Simulation summary

LAK on r2SCAN geometries gives an In atom (bonded to 6 O; 2.61 Å from the defect) at interstitial H (charge +1; as a hydroxyl; nearest metals Zn at 2.5 Å, Ga at 2.6 Å, In at 2.6 Å, Zn at 2.9 Å and In at 3.1 Å) in amorphous InGaZnO4 (cooled at 270 K/ps) (remark: such values missed their lab check, which had only other elements; a learned potential made the glass) a ¹¹⁵In quadrupolar coupling constant C_Q of -150 MHz.